First-principles data

Task: estimate the EAM (force field) result for CoPdAu2Ni3 (Imm2).
Answer: energy of mixing from CoPd3Ni3 and CoAu3Ni3 in the Imm2 structure -15.48 meV/atom